Simulation summary

Formula & Symmetry & System & Functional & Remark & Net moment [μB per atom] \\
\hline
tetragonal URu2Si2 & I4/mmm, tetragonal & - & HSE06 & not the ground state & 0.51 \\
hexagonal rhenium ditelluride (ReTe2) & P-6m2, hexagonal & on the lattice of WTe2 & LDA & doubtful & 0.09 \\
PuCo2 & Fd-3m & - & r2SCAN & doubtful: the run may have ended in a false, metastable or unconverged electronic or spin state & 2.24 \\
cubic ZrCo5 & F-43m, cubic & -3.6% uniaxial strain along [111] & HSE06 & - & 1.29 \\